First-principles data

Cu₂Y₂O₅ (space group Pna2₁), (001)-oriented surface, half a layer of O termination above Cu, from the bulk band edges by HSE06 → electron affinity 3.02 eV
olivine Mn₂GeS₄, (121)-oriented surface, S termination above 2 S, from the bulk band edges by r2SCAN → electron affinity 4.48 eV